DFT results

At the r²SCAN level, pyrite-type platinum pernitride shows an average net Bader charge per Pt atom of 1.21 e and an average net Bader charge per N atom of -0.61 e.
At the r²SCAN level, LaRh₃Si₇ (space group R3̄c, no. 167) shows an average net Bader charge per La atom of 1.55 e, an average net Bader charge per Rh atom of -1.07 e and an average net Bader charge per Si atom of 0.23 e.
According to r²SCAN, LaCo₂Zn₂ (space group C2/m, no. 12) has an average net Bader charge per La atom of 1.41 e, an average net Bader charge per Co atom of -0.51 e and an average net Bader charge per Zn atom of -0.19 e.
At the r²SCAN level, LaPdZn₂ (space group Cmcm, no. 63) shows an average net Bader charge per La atom of 1.42 e, an average net Bader charge per Pd atom of -1.04 e and an average net Bader charge per Zn atom of -0.19 e.
At the r²SCAN level, Sr₂CuTaO₆ (space group C2/m, no. 12) shows an average net Bader charge per Sr atom of 1.63 e, an average net Bader charge per Cu atom of 1.36 e, an average net Bader charge per Ta atom of 2.95 e and an average net Bader charge per O atom of -1.26 e.
According to r²SCAN, silica (space group Cm, no. 8) has an average net Bader charge per Si atom of 3.37 e and an average net Bader charge per O atom of -1.68 e.
According to r²SCAN+rVV10, KGa3Cl8 (space group C2/m) has an average net Bader charge per K atom of 0.89 e, an average net Bader charge per Ga atom of 1.37 e and an average net Bader charge per Cl atom of -0.63 e.
According to r²SCAN, CaNiIn5 (space group P4/mmm) has an average net Bader charge per Ca atom of 1.27 e, an average net Bader charge per Ni atom of -0.53 e and an average net Bader charge per In atom of -0.15 e.
According to r²SCAN+rVV10, C12H12Eu2O16 (space group P-1) has an average net Bader charge per Eu atom of 2.23 e, an average net Bader charge per H atom of 0.46 e, an average net Bader charge per C atom of 0.85 e and an average net Bader charge per O atom of -1.26 e.
According to r²SCAN+rVV10, Pb2Cu(OH)2Br3 (space group I41/acd) has an average net Bader charge per Pb atom of 1.36 e, an average net Bader charge per Cu atom of 0.51 e, an average net Bader charge per O atom of -1.24 e, an average net Bader charge per H atom of 0.58 e and an average net Bader charge per Br atom of -0.63 e.
At the r²SCAN level, RaMg₂(AsO₄)₂ (space group R3̄, no. 148) shows an average net Bader charge per Ra atom of 1.73 e, an average net Bader charge per Mg atom of 1.77 e, an average net Bader charge per As atom of 2.81 e and an average net Bader charge per O atom of -1.36 e.
At the r²SCAN+rVV10 level, C₂₅H₃₀Ag₂B₂F₈N₁₀O₂ (space group P1, no. 1) shows an average net Bader charge per Ag atom of 0.69 e, an average net Bader charge per B atom of 2.52 e, an average net Bader charge per C atom of 0.41 e, an average net Bader charge per O atom of -1.17 e, an average net Bader charge per N atom of -1.12 e and an average net Bader charge per H atom of 0.13 e.
According to r²SCAN, Mg₃PtAg (space group Cmcm, no. 63) has an average net Bader charge per Mg atom of 1.50 e, an average net Bader charge per Pt atom of -2.95 e and an average net Bader charge per Ag atom of -1.54 e.
According to r²SCAN, Hf₄CuSnC₂ (space group P6̄m2, no. 187) has an average net Bader charge per Hf atom of 1.67 e, an average net Bader charge per Cu atom of -1.22 e, an average net Bader charge per Sn atom of -0.98 e and an average net Bader charge per C atom of -2.23 e.
According to r²SCAN+U, NaLa2WO6 (space group P21/c) has an average net Bader charge per Na atom of 0.87 e, an average net Bader charge per La atom of 2.16 e, an average net Bader charge per W atom of 2.83 e and an average net Bader charge per O atom of -1.34 e.
At the r²SCAN level, post-titanite CaGe₂O₅ shows an average net Bader charge per Ca atom of 1.62 e, an average net Bader charge per Ge atom of 2.52 e and an average net Bader charge per O atom of -1.33 e.
According to r²SCAN, Y5Pd2As (space group I4/mcm) has an average net Bader charge per Y atom of 1.39 e, an average net Bader charge per Pd atom of -2.25 e and an average net Bader charge per As atom of -2.18 e.
At the r²SCAN+rVV10 level, Fr₂YInCl₆ (space group Fm3̄m, no. 225) shows an average net Bader charge per Fr atom of 0.91 e, an average net Bader charge per Y atom of 2.16 e, an average net Bader charge per In atom of 0.82 e and an average net Bader charge per Cl atom of -0.80 e.
At the r²SCAN level, La₂IrSi (space group Amm2, no. 38) shows an average net Bader charge per La atom of 1.36 e, an average net Bader charge per Ir atom of -1.89 e and an average net Bader charge per Si atom of -0.82 e.
At the r²SCAN+rVV10 level, SrPd₂F₆ (space group C2/m, no. 12) shows an average net Bader charge per Sr atom of 1.74 e, an average net Bader charge per Pd atom of 1.16 e and an average net Bader charge per F atom of -0.68 e.
According to r²SCAN, Sr₃Cd₈Ge₄ (space group I4/mmm, no. 139) has an average net Bader charge per Sr atom of 1.41 e, an average net Bader charge per Cd atom of -0.09 e and an average net Bader charge per Ge atom of -0.88 e.
According to r²SCAN, LiIrF₆ (space group R3̄, no. 148) has an average net Bader charge per Li atom of 0.93 e, an average net Bader charge per Ir atom of 2.55 e and an average net Bader charge per F atom of -0.58 e.
At the r²SCAN level, Cs2NaFe(CN)6 (space group P21/c) shows an average net Bader charge per Cs atom of 0.91 e, an average net Bader charge per Na atom of 0.90 e, an average net Bader charge per Fe atom of 1.22 e, an average net Bader charge per C atom of 0.80 e and an average net Bader charge per N atom of -1.46 e.
According to r²SCAN+rVV10, Rb2KGaBi2 (space group Ibam) has an average net Bader charge per Rb atom of 0.73 e, an average net Bader charge per K atom of 0.70 e, an average net Bader charge per Ga atom of 0.17 e and an average net Bader charge per Bi atom of -1.16 e.
At the r²SCAN level, PbS (space group Pm-3m) shows an average net Bader charge per Pb atom of 1.05 e and an average net Bader charge per S atom of -1.05 e.
At the r²SCAN+rVV10 level, Pb₅Bi₂Te₂Se₆ (space group P3̄m1, no. 164) shows an average net Bader charge per Pb atom of 0.94 e, an average net Bader charge per Bi atom of 0.89 e, an average net Bader charge per Te atom of -0.45 e and an average net Bader charge per Se atom of -0.93 e.
According to r²SCAN, SrWO₂N (space group P1, no. 1) has an average net Bader charge per Sr atom of 1.61 e, an average net Bader charge per W atom of 2.57 e, an average net Bader charge per O atom of -1.33 e and an average net Bader charge per N atom of -1.51 e.
At the r²SCAN level, Ba₅Ge₂Sb (space group I4/mcm, no. 140) shows an average net Bader charge per Ba atom of 1.11 e, an average net Bader charge per Ge atom of -1.68 e and an average net Bader charge per Sb atom of -1.97 e.
According to r²SCAN, CaFe₃Ge₂ (space group P6₃/mmc, no. 194) has an average net Bader charge per Ca atom of 1.38 e, an average net Bader charge per Fe atom of 0.07 e and an average net Bader charge per Ge atom of -0.80 e.
According to r²SCAN+rVV10, CsVSeS₂ (space group P1̄, no. 2) has an average net Bader charge per Cs atom of 0.82 e, an average net Bader charge per V atom of 1.54 e, an average net Bader charge per Se atom of -0.51 e and an average net Bader charge per S atom of -0.92 e.
At the r²SCAN+rVV10 level, SrLaO₂At (space group P2₁/m, no. 11) shows an average net Bader charge per Sr atom of 1.56 e, an average net Bader charge per La atom of 2.00 e, an average net Bader charge per O atom of -1.40 e and an average net Bader charge per At atom of -0.77 e.
According to r²SCAN, BiPaO₄ (space group I4₁/amd, no. 141) has an average net Bader charge per Bi atom of 2.07 e, an average net Bader charge per Pa atom of 2.97 e and an average net Bader charge per O atom of -1.26 e.